Simulation summary

PBEsol on HSE06 geometries gives the Ga–C complex (GaSi–CSi) in α-quartz silicon dioxide (charge 0, spin 1/2, about C1 symmetry, nucleus: Si with 4 O at 1.60 to 1.66 Å, 1.66 Å from the atom with the most spin) a net spin on the atom (in its Voronoi cell) of -0.005 electrons.
r²SCAN predicts that a Zn atom (neighbours O at 1.89, 1.91, 1.96 and 2.16 Å; nearest metal In at 3.10 Å; 4.48 Å from the defect) at interstitial H (charge 0; as H on metal; nearest metals Zn at 1.7 Å, In at 2.6 Å, In at 2.8 Å, In at 3.0 Å and Ga at 3.2 Å) in low-density a-InGaZnO4 model with ρ = 4.75 g·cm⁻³ (remark: a learned potential made the glass; the structure isn't a minimum in HSE06; this form is never the stable one in HSE06) has a net s spin on the atom (in its PAW sphere) of 0.000 electrons, a net p spin on the atom (in its PAW sphere) of 0.003 electrons and a net d spin on the atom (in its PAW sphere) of 0.005 electrons.